Calculated properties

* zinc-blende germanium carbide: GLLB-SC average electron effective mass 0.33 m0
* CdSiAs2 (I-42d), on the lattice of ZnSiAs2: PBE+D2 average electron effective mass 0.08 m0
* ideal β-cristobalite silica, +2.4% strain along [001], no Poisson relaxation: GGA-PBE average electron effective mass 0.57 m0 [experiment: SiO2 (amorphous): electron mass 0.5 m_e (film, tunnelling effective mass, thermally grown thin oxide, Fowler-Nordheim tunnelling)]
* Bi4S3Te3 (R3m, rhombohedral), ε_[1-100] = -2%, uniaxial: LDA (remark: doubtful: the gap is so narrow that the bands may be inverted) average electron effective mass 0.24 m0
* Cd3ZnSe4 (P21, monoclinic), +1.5% strain along [001], no Poisson relaxation: r²SCAN average electron effective mass 0.10 m0
* Pb3HfSn2O9 (Cmmm, orthorhombic): GGA-PBEsol (remark: doubtful) average electron effective mass 0.30 m0
* ZnCdGa4Se8 (C2, monoclinic): GGA-PBEsol average electron effective mass 0.13 m0
* Ba2BiTaO6 (Pmm2, orthorhombic), at the lattice parameters of Pb2BiTaO6: GGA-PBEsol average electron effective mass 0.90 m0
* WMo3Te8 (Imm2, orthorhombic): rev-vdW-DF2 (remark: doubtful) average electron effective mass 0.48 m0
* Sc2InN3 (Immm, orthorhombic), ε_[100] = -2.4%, uniaxial: AM05 average electron effective mass 0.40 m0
* W3MoSe8 (P-6m2, hexagonal), (0001) biaxial strain, ε = +1%: GGA-PBEsol average electron effective mass 0.51 m0
* InGaAl2O6 (R3, rhombohedral), (0001) biaxial strain, ε = +1.5%: GGA-PBEsol average electron effective mass 0.28 m0